β-Si3N4(0001) covered with NH2 (6.0 nm⁻²) and NH (6.0 nm⁻²), loss peak (mostly the scissor of NH2 bonded to Si) in the infrared difference spectrum (after less before, reacting groups only, field normal to the surface, 20 cm-1 line width) of the step N-H* + SiMe3Cl → N-SiMe2Cl* + CH4, cell covering 1.5 square nanometres by r2SCAN+rVV10 (remark: such values missed their lab check in r2SCAN+rVV10; the product may have lower forms) → ω_harm 1528 cm⁻¹
α-cristobalite SiO2(101) surface with 4.9 single silanol groups per nm², band of the umbrella of CH3 bonded to N (4 modes per cell) at the reacting site before the step O-Hf(C5H5)(NMe2)2* → O-HfH(C5H5)(NMe2)* + MeN=CH2 (earlier: HfCp(NMe2)3 binds at O-H and loses NMe2 as HNMe2), cell covering 1.6 square nanometres by r2SCAN+rVV10 (remark: such values missed their lab check in r2SCAN+rVV10) → intensity-weighted mean harmonic frequency 1444 cm⁻¹, vibrational wavenumber in the harmonic approximation with hydrogen exchanged for deuterium 1079 cm⁻¹
clean Si(001)-2×1, band of the symmetric Ge-H stretch of GeH3 bonded to Si (one mode per cell) at the reacting site after the step GeH4(g) → GeH3* + H* (at the two atoms of one dimer (bare Si and bare Si)), 2.4 nm² cell by rev-vdW-DF2 (remark: the product may have lower forms) → ω_harm 2032 cm⁻¹
4H-SiC, complex of a Si-on-C antisite defect and a vanadium-for-Si substitution, 4H polytype, charge +2, Cs symmetry, local vibrational mode: the highest of 5, mainly a stretch of C-Si by HSE06 at r2SCAN's lattice (remark: may lie within the host's longitudinal optical band) → harmonic vibrational wavenumber 1001 cm⁻¹